Calculated properties

According to r2SCAN+U shifted to the HSE06 gap, SrCaNi(PO4)2 [P-1] has a principal refractive index at 589 nm (9° from b) of 1.68, a n (λ = 589 nm, E at 17° to c) of 1.70 and a refractive index at 589 nm in a direction 28° from the a axis of 1.71.

According to r2SCAN shifted to the HSE06 gap, Pm6ReO12 [R-3] has a RI at 589 nm (polarization ⊥ c) of 2.13 and a RI at 589 nm (along c) of 2.10.

At the r2SCAN shifted to the HSE06 gap level, BrF₃RbSb [P1̄] shows a refractive index at 589 nm in a direction 50° from the a axis of 1.68, a principal refractive index at 589 nm (29° from b) of 1.85 and a refractive index at 589 nm in a direction 40° from the a axis of 1.86.

At the r2SCAN+rVV10 shifted to the HSE06 gap level, Cd₂MnSe₃ [Cc] shows a n (λ = 589 nm, E at 8° to c) of 2.75, a principal refractive index at 589 nm (31° from b) of 2.77 and a refractive index at 589 nm in a direction 32° from the a axis of 2.78.

At the r2SCAN shifted to the HSE06 gap level, N₂NbO₂Ta [C2/m] shows an index of refraction at 589 nm almost perpendicular to the ab-plane of 2.59, a nb(589 nm) of 2.72 and a refractive index at 589 nm in a direction 8° from the a axis of 2.91.

According to r2SCAN shifted to the HSE06 gap, ScIn(AsO4)2 [I-4m2] has a RI at 589 nm (polarization ⊥ c) of 1.87 and a RI at 589 nm (along c) of 1.99.

According to r2SCAN+rVV10 shifted to the HSE06 gap, Cl₆FrNb [C2/c] has an index of refraction at 589 nm almost perpendicular to the ab-plane of 2.11, a nb(589 nm) of 2.13 and a refractive index at 589 nm in a direction 9° from the a axis of 2.14.

According to r2SCAN+U shifted to the HSE06 gap, CaF₆NaV [P4₂nm] has a RI at 589 nm (polarization ⊥ c) of 1.44 and a RI at 589 nm (along c) of 1.46.

At the r2SCAN+rVV10 shifted to the HSE06 gap level, Cl₄CsH₂Rb [I422] shows a RI at 589 nm (polarization ⊥ c) of 1.66 and a RI at 589 nm (along c) of 1.57.

According to r2SCAN+rVV10 shifted to the HSE06 gap, C₁₀H₁₂N₄O [P2/c] has an index of refraction at 589 nm almost perpendicular to the ab-plane of 1.63, a nb(589 nm) of 2.10 and a refractive index at 589 nm in a direction 3° from the a axis of 3.03.

At the r2SCAN+rVV10 shifted to the HSE06 gap level, KF·2H₂O [Pmc2₁] shows a refractive index along the a axis at 589 nm of 1.38, a nb(589 nm) of 1.38 and a RI at 589 nm (along c) of 1.39. As measured, KF·2H2O (Pmc21) has a refractive index of 1.352 (at 589 nm).

According to r2SCAN shifted to the HSE06 gap + spin-orbit coupling, Ba₂CaO₆U [C2/m] has a nb(589 nm) of 1.97, a principal refractive index at 589 nm (axis close to the bc-plane normal) of 1.98 and a n (λ = 589 nm, E at 8° to c) of 1.99.

According to r2SCAN+rVV10 shifted to the HSE06 gap, Cl₄FNp [I4/m] has a RI at 589 nm (polarization ⊥ c) of 2.13 and a RI at 589 nm (along c) of 1.66.

According to r2SCAN+U shifted to the HSE06 gap, VAsO2Cl [P21/m] has a principal refractive index at 589 nm (axis close to the bc-plane normal) of 1.99, a n (λ = 589 nm, E at 10° to c) of 2.09 and a nb(589 nm) of 2.14.

According to r2SCAN+rVV10 shifted to the HSE06 gap, Rb2TcBrCl5 [I4mm] has a RI at 589 nm (polarization ⊥ c) of 1.97 and a RI at 589 nm (along c) of 2.04.

At the r2SCAN shifted to the HSE06 gap + spin-orbit coupling level, BBi₃O₉Te [P6₃] shows a RI at 589 nm (polarization ⊥ c) of 2.28 and a RI at 589 nm (along c) of 2.31.

At the r2SCAN+U+rVV10 shifted to the HSE06 gap level, VCl3·6H2O [P21/c] shows a n (λ = 589 nm, E at 35° to c) of 1.59, a nb(589 nm) of 1.60 and a refractive index at 589 nm in a direction 42° from the a axis of 1.67.

At the r2SCAN+rVV10 shifted to the HSE06 gap level, C₁₀H₁₄CrN₂NaO₈ [C2/c] shows a nb(589 nm) of 1.59, a n (λ = 589 nm, E at 47° to c) of 1.67 and a refractive index at 589 nm in a direction 24° from the a axis of 1.68.

According to r2SCAN shifted to the HSE06 gap, HORb [Cmc2₁] has a refractive index along the a axis at 589 nm of 1.58, a nb(589 nm) of 1.59 and a RI at 589 nm (along c) of 1.58.

According to r2SCAN shifted to the HSE06 gap, AlNpO₃ [R3̄c] has a RI at 589 nm (polarization ⊥ c) of 2.21 and a RI at 589 nm (along c) of 2.19.

At the r2SCAN shifted to the HSE06 gap level, AgHg2AsO4 [Pbam] shows a refractive index along the a axis at 589 nm of 2.33, a nb(589 nm) of 2.25 and a RI at 589 nm (along c) of 2.59.

According to r2SCAN+rVV10 shifted to the HSE06 gap, Ba2CdBiSb [Cmc21] has a refractive index along the a axis at 589 nm of 4.03, a nb(589 nm) of 4.29 and a RI at 589 nm (along c) of 4.21.

At the r2SCAN+rVV10 shifted to the HSE06 gap level, Tl5Br2Cl3 [C2/m] shows a nb(589 nm) of 2.24, a refractive index at 589 nm in a direction 8° from the a axis of 2.28 and an index of refraction at 589 nm almost perpendicular to the ab-plane of 2.29.

According to r2SCAN shifted to the HSE06 gap, Ba₂Bi₆O₂₇SrTa₆ [Immm] has a refractive index along the a axis at 589 nm of 2.34, a nb(589 nm) of 2.33 and a RI at 589 nm (along c) of 2.28.

At the r2SCAN+rVV10 shifted to the HSE06 gap level, AgBr₆NaSn [P312] shows a RI at 589 nm (polarization ⊥ c) of 2.08 and a RI at 589 nm (along c) of 2.03.

According to r2SCAN+rVV10 shifted to the HSE06 gap, Br₄Cl₂Cs₂Th [C2/m] has a n (λ = 589 nm, E at 37° to c) of 1.80, a refractive index at 589 nm in a direction 35° from the a axis of 1.83 and a nb(589 nm) of 1.84.

At the r2SCAN shifted to the HSE06 gap + spin-orbit coupling level, Ba2CaPo3 [P-3m1] shows a RI at 589 nm (polarization ⊥ c) of 3.20 and a RI at 589 nm (along c) of 3.24.

According to r2SCAN+rVV10 shifted to the HSE06 gap, C8H16HgMnN12S8 [I-4] has a RI at 589 nm (polarization ⊥ c) of 2.00 and a RI at 589 nm (along c) of 1.80.

At the r2SCAN shifted to the HSE06 gap level, P2Te3O11 [P21/c] shows a nb(589 nm) of 1.90, a refractive index at 589 nm in a direction 6° from the a axis of 1.99 and an index of refraction at 589 nm almost perpendicular to the ab-plane of 2.01.

According to r2SCAN shifted to the HSE06 gap + spin-orbit coupling, Au₄CsRb₃ [R3̄m] has a RI at 589 nm (polarization ⊥ c) of 3.25 and a RI at 589 nm (along c) of 3.24.

According to r2SCAN+U shifted to the HSE06 gap, Sr2YGaCr2O7 [Ima2] has a refractive index along the a axis at 589 nm of 2.39, a nb(589 nm) of 2.09 and a RI at 589 nm (along c) of 2.09.

At the r2SCAN+rVV10 shifted to the HSE06 gap level, C₅H₄CuN₃O [Pnma] shows a refractive index along the a axis at 589 nm of 2.03, a nb(589 nm) of 2.96 and a RI at 589 nm (along c) of 2.23.